First-principles data

| compound | symmetry | method | result |
|---|---|---|---|
| Ba3Ag2Ge2 | C2/m | DFT (r2SCAN) | unscreened free-electron (Drude) plasma energy 2.37 eV; smallest principal Drude plasma energy ħω_p 1.25 eV; lowest plasmon frequency 9.49 eV; solar absorptance at zero transmittance 56 %; daylight transmittance of a 10 nm film 34 %; hyperbolic spectral bandwidth Δ(ħω) 0.06 eV |
| Sr2HfS4 | Pbam | r²SCAN+rVV10 | B0 60 GPa |
| BaPuTi2O6 | P4/mmm | r²SCAN+U | interband contribution to ε2 at 0.5 eV 6.2; interband contribution to ε2 at 0.75 eV 4.5; interband contribution to ε2 at 1 eV 1.1; interband contribution to ε2 at 1.25 eV 0.28; interband contribution to ε2 at 1.5 eV 0.68; interband contribution to ε2 at 2 eV 0.43 |
| CaLa4Zn5 | P4/mmm | DFT (r2SCAN) | interband contribution to ε2 at 0.5 eV 72; interband contribution to ε2 at 0.75 eV 42; interband contribution to ε2 at 1 eV 34; interband contribution to ε2 at 1.25 eV 31; interband contribution to ε2 at 1.5 eV 26; interband contribution to ε2 at 2 eV 19 |
| MoTeS | R3m | r²SCAN+rVV10 | minimum Mo–S interatomic distance 2.43 Å; minimum Mo–Te interatomic distance 2.71 Å |
| Cs4Bi2O5 | Cm | r²SCAN+rVV10 shifted to the HSE06 gap | long-wavelength refractive index 1.87; clamped-ion dielectric permittivity ε(∞) 3.51; n(589 nm) 1.93; static electronic birefringence 0.068; birefringence value (Δn) at λ = 589 nm 0.078; Abbe no. 20 |
| SrCaAu4In2 | R-3m | DFT (r2SCAN) | reflectance at a wavelength of 450 nm 55 %; reflectance at a wavelength of 550 nm 69 %; reflectance at a wavelength of 633 nm 72 %; reflectance at a wavelength of 650 nm 73 % |
| Zn3Al5 | P4/mmm | DFT (r2SCAN) | cell volume per atom 15 A^3/atom |